Calculated properties

ωB97M-V/SMD//B3LYP-D4 predicts that the second transition state in the aqueous cleavage of the Si-O bond of Si(OCH2CH3)3-OCH2CH3 by acid hydrolysis with H3O⁺ (3 further explicit waters, etchant at 1 mol/L, associative path; at this point: Si-O breaks and H transfer) has a WBI(Si–O_leaving) of 0.22, an IAO atomic charge at the Si centre of 1.87 e and an IAO-derived partial atomic charge on the O being displaced of -0.57 e.

ωB97M-V/SMD//B3LYP-D4 gives the first intermediate in the aqueous cleavage of the Si-O bond of SiF3-OSi(NH2)3 (a cluster model of silicon oxynitride) by HF with H3O⁺ (3 further explicit waters, etchant at 1 mol/L, its parts already together, associative path; at this point: adduct) a WBI(Si–O_leaving) of 0.63, an IAO atomic charge at the Si centre of 2.06 e and an IAO-derived partial atomic charge on the O being displaced of -1.00 e.

ωB97M-V/SMD//B3LYP-D4 gives the third saddle point along the reaction path for Si–O bond rupture by H3PO4 in water-solvated Si(OSiH3)(OH)2-OSiH3 (cluster model for SiO2) (3 further explicit waters, etchant at 1 mol/L, associative path; at this point: Si-O breaks) a WBI(Si–O_leaving) of 0.17, an IAO atomic charge at the Si centre of 1.91 e and an IAO-derived partial atomic charge on the O being displaced of -0.87 e.

ωB97M-V/SMD//B3LYP-D4 gives intermediate IM2 in the Si-O bond-breaking reaction of HF2⁻(aq) with the SiO2 model cluster SiF3-OSi(OSiH3)3 (3 further explicit waters, etchant at 1 mol/L, associative path; at this point: adduct) a WBI(Si–O_leaving) of 0.54, an IAO atomic charge at the Si centre of 1.98 e and an IAO-derived partial atomic charge on the O being displaced of -1.02 e.

ωB97M-V/SMD//B3LYP-D4 predicts that the first transition state in the aqueous cleavage of the Si-O bond of Si(C3H7)(OH)2-OSiH3 (a cluster model of a low-k film or a silane's monolayer) by water (3 further explicit waters, in pure water, associative path; at this point: Si-O forms and 2 H transfers) has a WBI(Si–O_leaving) of 0.54, an IAO atomic charge at the Si centre of 1.76 e, an IAO-derived partial atomic charge on the O being displaced of -1.04 e and a forming-bond Si–O Wiberg index of 0.49.

ωB97M-V/SMD//B3LYP-D4 predicts that the second intermediate in the aqueous cleavage of the Si-O bond of SiF3-OSO2OH (a cluster model of SiO2 in sulfuric acid) by H3PO4 (3 further explicit waters, etchant at 1 mol/L, associative path; at this point: adduct) has a WBI(Si–O_leaving) of 0.48, an IAO atomic charge at the Si centre of 1.95 e and an IAO-derived partial atomic charge on the O being displaced of -0.96 e.

ωB97M-V/SMD//B3LYP-D4 predicts that the first intermediate in the aqueous cleavage of the Si-O bond of Si(OSiH3)2(NH2)-OSiH3 (a cluster model of silicon oxynitride) by HF with H3O⁺ (3 further explicit waters, etchant at 1 mol/L, its parts already together, associative path; at this point: adduct) has a WBI(Si–O_leaving) of 0.68, an IAO atomic charge at the Si centre of 1.89 e, an IAO-derived partial atomic charge on the O being displaced of -1.00 e and a Wiberg bond index of the newly formed Si–F bond of 0.48.

ωB97M-V/SMD//B3LYP-D4 predicts that the third transition state in the aqueous cleavage of the Si-O bond of Si(OSiH3)3-OH (a cluster model of SiO2) by HF with H3O⁺ (3 further explicit waters, etchant at 1 mol/L, its parts already together, associative path; at this point: Si-O breaks) has a WBI(Si–O_leaving) of 0.20, an IAO atomic charge at the Si centre of 1.95 e and an IAO-derived partial atomic charge on the O being displaced of -0.72 e.

ωB97M-V/SMD//B3LYP-D4 gives the first intermediate in HF-induced Si–O bond rupture in water for a Si(OH)3–OSiH3 cluster representing SiO2 (1 further explicit water, etchant at 1 mol/L, associative path; at this point: adduct) a WBI(Si–O_leaving) of 0.68, an IAO atomic charge at the Si centre of 1.93 e, an IAO-derived partial atomic charge on the O being displaced of -1.03 e and a Wiberg bond index of the newly formed Si–F bond of 0.52.

ωB97M-V/SMD//B3LYP-D4 predicts that the first intermediate in the aqueous cleavage of the Si-O bond of SiF3-OSi(CH3)3 (a cluster model of a silylated oxide or low-k film) by water (3 further explicit waters, in pure water, associative path; at this point: adduct) has a WBI(Si–O_leaving) of 0.64, an IAO atomic charge at the Si centre of 1.96 e and an IAO-derived partial atomic charge on the O being displaced of -1.03 e.

ωB97M-V/SMD//B3LYP-D4 gives the fourth transition state in the aqueous cleavage of the Si-O bond of Si(NH2)3-OSiH3 (a cluster model of silicon oxynitride) by acid hydrolysis with H3O⁺ (3 further explicit waters, etchant at 1 mol/L, associative path; at this point: 2 H transfers) a WBI(Si–O_leaving) of 0.38, an IAO atomic charge at the Si centre of 1.76 e and an IAO-derived partial atomic charge on the O being displaced of -0.85 e.

ωB97M-V/SMD//B3LYP-D4 gives the first intermediate in HF-induced Si–O bond rupture in water for a SiF3–OSiH3 cluster representing SiO2 (3 further explicit waters, etchant at 1 mol/L, associative path; at this point: adduct) a WBI(Si–O_leaving) of 0.67, an IAO atomic charge at the Si centre of 2.05 e and an IAO-derived partial atomic charge on the O being displaced of -1.01 e.

ωB97M-V/SMD//B3LYP-D4 gives the first intermediate in the aqueous cleavage of the Si-O bond of SiF3-OB(OH)3⁻ (a cluster model of borosilicate glass) by OH⁻ (3 further explicit waters, etchant at 1 mol/L, associative path; at this point: adduct) (remark: continuum solvation is poor at so high a charge) a WBI(Si–O_leaving) of 0.75, an IAO atomic charge at the Si centre of 1.97 e and an IAO-derived partial atomic charge on the O being displaced of -0.92 e.

ωB97M-V/SMD//B3LYP-D4 predicts that the third transition state in the aqueous cleavage of the Si-O bond of SiF3-OAs(OH)2 (a cluster model of arsenic-doped oxide) by OH⁻ (3 further explicit waters, etchant at 1 mol/L, associative path; at this point: 3 H transfers) has a WBI(Si–O_leaving) of 0.50, an IAO atomic charge at the Si centre of 1.90 e and an IAO-derived partial atomic charge on the O being displaced of -0.91 e.

ωB97M-V/SMD//B3LYP-D4 gives the first intermediate in the aqueous cleavage of the Si-O bond of SiF3-OSi(NH2)3 (a cluster model of silicon oxynitride) by water (helped by H3PO4) (3 further explicit waters, etchant at 1 mol/L, associative path; at this point: adduct) a WBI(Si–O_leaving) of 0.68, an IAO atomic charge at the Si centre of 2.05 e and an IAO-derived partial atomic charge on the O being displaced of -1.02 e.

ωB97M-V/SMD//B3LYP-D4 predicts that TS1 for aqueous HF-assisted Si–O hydrolysis of the SiO2 model cluster Si(OH)2F-OSiH3 (3 further explicit waters, etchant at 1 mol/L, associative path; at this point: Si-O forms and H transfer) has a WBI(Si–O_leaving) of 0.68, an IAO atomic charge at the Si centre of 1.92 e, an IAO-derived partial atomic charge on the O being displaced of -1.03 e and a forming-bond Si–O Wiberg index of 0.38.

ωB97M-V/SMD//B3LYP-D4 predicts that the second transition state in the aqueous cleavage of the Si-O bond of Si(OSiH3)F2-OSiH3 (a cluster model of SiO2) by water (helped by H2PO4⁻) (3 further explicit waters, etchant at 1 mol/L, associative path; at this point: H transfer) has a WBI(Si–O_leaving) of 0.71, an IAO atomic charge at the Si centre of 1.95 e and an IAO-derived partial atomic charge on the O being displaced of -1.01 e.

ωB97M-V/SMD//B3LYP-D4 gives the transition state in the aqueous cleavage of the Si-O bond of Si(CH3)3-OSi(OH)3 (a cluster model of a silylated oxide or low-k film) by H3PO4 (3 further explicit waters, etchant at 1 mol/L, direct path with no adduct; at this point: Si-O forms, Si-O breaks and H transfer) a WBI(Si–O_leaving) of 0.36, an IAO atomic charge at the Si centre of 1.49 e, an IAO-derived partial atomic charge on the O being displaced of -0.95 e and a forming-bond Si–O Wiberg index of 0.35.

ωB97M-V/SMD//B3LYP-D4 gives TS1 for aqueous HF-assisted Si–O hydrolysis of the SiO2 model cluster Si(OH)3-OSi(OH)3 (3 further explicit waters, etchant at 1 mol/L, associative path; at this point: Si-O forms and 2 H transfers) a WBI(Si–O_leaving) of 0.64, an IAO atomic charge at the Si centre of 1.88 e, an IAO-derived partial atomic charge on the O being displaced of -1.03 e and a forming-bond Si–O Wiberg index of 0.45.

ωB97M-V/SMD//B3LYP-D4 gives the 2nd TS of Si-O scission in SiO2 wet etching (etchant H3PO4, water solvent, cluster model Si(OSiH3)3-OSiH3) (3 further explicit waters, etchant at 1 mol/L, associative path; at this point: H transfer) a WBI(Si–O_leaving) of 0.41, an IAO atomic charge at the Si centre of 1.86 e and an IAO-derived partial atomic charge on the O being displaced of -0.88 e.

ωB97M-V/SMD//B3LYP-D4 gives the second transition state in the aqueous cleavage of the Si-O bond of C6H18O3Si3 (SMILES C[Si]1(C)O[Si](C)(C)[O:2][Si:1](C)(C)O1, between its mapped atoms) by OH⁻ (3 further explicit waters, etchant at 1 mol/L, associative path; at this point: Si-O breaks) a WBI(Si–O_leaving) of 0.28, an IAO atomic charge at the Si centre of 1.66 e and an IAO-derived partial atomic charge on the O being displaced of -1.00 e.

ωB97M-V/SMD//B3LYP-D4 gives the first intermediate in the aqueous cleavage of the Si-O bond of Si(OH)3-OGe(OH)3 (a cluster model of SiGe's oxide) by HF with H3O⁺ (3 further explicit waters, etchant at 1 mol/L, its parts already together, associative path; at this point: adduct) a WBI(Si–O_leaving) of 0.46, an IAO atomic charge at the Si centre of 1.92 e, an IAO-derived partial atomic charge on the O being displaced of -0.90 e and a Wiberg bond index of the newly formed Si–F bond of 0.51.

ωB97M-V/SMD//B3LYP-D4 gives the intermediate in the aqueous cleavage of the Si-O bond of Si(OH)3-OSiH3 (a cluster model of SiO2) by F⁻ with NH4⁺ (3 further explicit waters, etchant at 1 mol/L, its parts already together, associative path; at this point: adduct) a WBI(Si–O_leaving) of 0.53, an IAO atomic charge at the Si centre of 1.90 e, an IAO-derived partial atomic charge on the O being displaced of -1.02 e and a Wiberg bond index of the newly formed Si–F bond of 0.47.

ωB97M-V/SMD//B3LYP-D4 predicts that the first transition state in the aqueous cleavage of the Si-O bond of Si(OH)2F-OSiH3 (a cluster model of SiO2) by water (helped by H2PO4⁻) (3 further explicit waters, etchant at 1 mol/L, associative path; at this point: Si-O forms) has a WBI(Si–O_leaving) of 0.71, an IAO atomic charge at the Si centre of 1.94 e, an IAO-derived partial atomic charge on the O being displaced of -1.02 e and a forming-bond Si–O Wiberg index of 0.22.